When the reaction Zn-O-H* + SiH3(NiPr2) → Zn-O-SiH3* + HNiPr2 (next cycle's ligand exchange; following O-H* + ZnMe2 → O-ZnMe* + CH4 and then O-ZnMe* + H2O → O-Zn(OH)* + CH4; the grafted Zn is bonded to one O and one OH of the surface) on α-cristobalite SiO2(101) with a single-silanol density of 4.9 nm⁻² (1.63 nm² supercell) is calculated with r²SCAN+rVV10 (remark: not checked against measurements; the reference surface relaxed to a lower form), the binding energy of the reactant to the surface (negative if bound) is -0.80 eV, the overall reaction energy ΔE (isolated reactants → isolated products) is -0.57 eV, the energy of the adsorbed products relative to the separated reactants, prior to desorption is -1.08 eV and the ΔE_des (gaseous product) is 0.51 eV.
We ran rev-vdW-DF2//r²SCAN+rVV10 on the reaction N-H* + SiH2Cl2 → N-SiH2Cl* + HCl (first ligand exchange) on 2×1-reconstructed Si(100) with NH2 and H sharing each dimer and no alternation of the NH2 side along the row (1.18 nm² surface cell) (remark: not checked against measurements) and found that its E_ads of the unreacted molecule (negative = bound) is -0.38 eV.
When the etch step (*Ge)2(*GeH)Ge• + PF5(g) → (*Ge)2(*GeH)GeF + PF4(g) (the dangling bond taking F from PF5) on Ge(100)-(2×1):H with one H per dimer atom (1.28 nm² surface cell) is calculated with rev-vdW-DF2//r²SCAN+rVV10 (remark: not checked against measurements; a state is metallic, and so sensitive to the k-mesh), the adsorption energy ΔE_ads of the unreacted species (more negative = more strongly bound) is -0.77 eV.
When the reaction N-AlMe(OiPr)* + N2H4 → N-Al(OiPr)(NHNH2)* + CH4 (co-reactant's ligand exchange; following N-H* + AlMe2(OiPr) → N-AlMe(OiPr)* + CH4; the grafted Al is bonded to one N and two NH2 of the surface) on β-Si3N4(0001) with 6.0 NH2 and 6.0 NH per nm² (1.50 nm² cell) is calculated with HSE06-D3(BJ)//r²SCAN+rVV10 with a ωB97M-V cluster correction (remark: not checked against measurements), the binding energy of the reactant to the surface (negative if bound) is -0.51 eV, the overall reaction energy ΔE (isolated reactants → isolated products) is -1.00 eV, the energy of the adsorbed products relative to the separated reactants, prior to desorption is -1.17 eV and the ΔE_des (gaseous product) is 0.17 eV.